Computed values

## 4H-SiC, interstitial carbon neighboring interstitial carbon, spin magnetic moments of 1 and 0 μB in charge states +1 and 0, respectively
HSE06 + one-dimensional multiphonon theory results
remark: other routes probably dominate; such values missed their lab check badly, and real capture can be far faster
electron capture cross-section σn at 300 K via direct multiphonon emission, defect charge q = +1 before capture: 1.4e-22 cm²
electron capture cross-section σn at 150 K via direct multiphonon emission, defect charge q = +1 before capture: 1.3e-22 cm²
electron capture cross-section σn at 450 K via direct multiphonon emission, defect charge q = +1 before capture: 4.1e-22 cm²
electron capture coefficient Cn at 300 K by direct multiphonon capture, initial charge state +1: 2.8e-15 cm³/s
Ea of the electron capture cross section around 300 K, defect initially in charge state +1: 0.04 eV

## zinc-blende InP (space group F-43m), titanium at the indium position, spin magnetic moments of 0 and 1 μB in charge states +1 and 0, respectively
HISS + one-dimensional multiphonon theory with HSE06 coupling results
remark: depends on where the coupling is taken; such values missed their lab check badly, and real capture can be far faster
hole trapping cross-section at 300 K, direct multiphonon mechanism, trap charge 0 before capture: 2.7e-19 cm²